## Ir10MoV in Imm2, orthorhombic
SCAN+rVV10 results
remark: doubtful: it includes the strain energy of another functional's geometry
ΔE_mix vs. P-62m MoIr5 and P-62m VIr5: 0.775 meV/atom